| crystal | symmetry | system | theory | remark | result |
|---|---|---|---|---|---|
| Bi2Te3-type In2Te3 | R-3m | - | HSE06 | - | electronic density of states near the Fermi level (within about 0.4 eV) 0.220 states/eV per atom |
| monoclinic Y₂Ni₂Cu₃ | C2/m | point defect Cu_Ni (q = 0), 28-atom simulation cell | r²SCAN | - | electronic density of states near the Fermi level (within about 0.4 eV) 0.561 states/eV per atom |
| orthorhombic La₂Ir₅B₄ | Fmmm | point defect Ru_Ir (site 2 of 3), sublattice concentration 1/15 | PBEsol | - | electronic density of states near the Fermi level (within about 0.4 eV) 0.247 states/eV per atom |
| tetragonal Ca₂Au₃InGa₄ | P4̄m2 | - | r²SCAN | - | electronic density of states near the Fermi level (within about 0.4 eV) 0.374 states/eV per atom |
| trigonal MoAlN₂ | P3m1 | point defect C_N (next to 3 Al and 1 Mo), 25% C-doped | HISS | - | electronic density of states near the Fermi level (within about 0.4 eV) 0.284 states/eV per atom |
| tetragonal V₄MoPt₅ | P4/mmm | point defect Au_Pt (site 2 of 3), 10% Au-doped | r²SCAN | - | electronic density of states near the Fermi level (within about 0.4 eV) 0.760 states/eV per atom |
| FeAg3C6N6 | P-31m | P substituting for C, 1 in 12 | PBEsol | - | electronic density of states near the Fermi level (within about 0.4 eV) 0.307 states/eV per atom; spin polarization ratio near the Fermi energy -32.83 %; M_tot per cell 0.995 μ_B; maximum atom-resolved spin moment 0.641 μ_B |
| rhombohedral Mg₂RhAl₃ | R3̄m | - | BEEF-vdW | - | electronic density of states near the Fermi level (within about 0.4 eV) 0.349 states/eV per atom |
| rhombohedral BaHfP₂ | R3̄m | point defect V_P (q = 0), 28-atom simulation cell | HSE06 | - | electronic density of states near the Fermi level (within about 0.4 eV) 0.277 states/eV per atom |
| tetragonal Ti₃Cu₄ | I4/mmm | point defect W_Ti (10-fold site), sublattice concentration 1/15 | PBEsol | - | electronic density of states near the Fermi level (within about 0.4 eV) 0.542 states/eV per atom; maximum atom-resolved spin moment 0.000 μ_B |
| hexagonal Ag₂Al | P6̄2m | point defect V_Al (q = 0) (site 1 of 2), 27-atom simulation cell | HISS | doubtful | electronic density of states near the Fermi level (within about 0.4 eV) 0.162 states/eV per atom |
| tetragonal Zr₄NbZn₃ | P4/mmm | point defect Na_Zr (next to 4 Nb, 4 Zn and 6 Zr), 6.25% Na-doped | SOGGA | - | electronic density of states near the Fermi level (within about 0.4 eV) 0.873 states/eV per atom |